Calculated properties

- gallium(III) arsenide (F-43m), ordered alloy formed by replacing 1 out of every 4 Ga atoms with Al, neutral Ga3AlAs4 cell of symmetry P-43m, in tension along [111], other stresses relaxed: r²SCAN Ga-As bond length (most elongated bond of this type) under a tensile strain of 0% 2.457 angstrom, Ga-As bond length (most elongated bond of this type) under a tensile strain of 1% 2.471 angstrom, Ga-As bond length (most elongated bond of this type) under a tensile strain of 2.5% 2.494 angstrom, Ga-As bond length (most elongated bond of this type) under a tensile strain of 5% 2.540 angstrom, Ga-As bond length (most elongated bond of this type) under a tensile strain of 7.5% 2.594 angstrom, Ga-As bond length (most elongated bond of this type) under a tensile strain of 10% 2.659 angstrom